DFT results

| formula | case | functional | remark | increase in the optical gap ΔEg,opt (undoped host, rigid bands, equal electron density) [eV] | optical effective mass for the same electron doping modeled by a rigid Fermi-level shift in the undoped host [m0] | ħω_p (unscreened, undoped host in the RBA, equal electron density) [eV] |
|---|---|---|---|---|---|---|
| Zn₂SnO₄ (P₄₁₂₂) with 6.25% of the Zn sites occupied by Ti (1.5×10²¹ cm⁻³) | neutral dopant in a periodic supercell, site coordinated by 6 O, undoped r2SCAN lattice parameters, site symmetry 2, without SOC | DFT (r2SCAN) | the same calculation in HSE06 missed its lab check | 1.375 | 0.471 | 2.13 |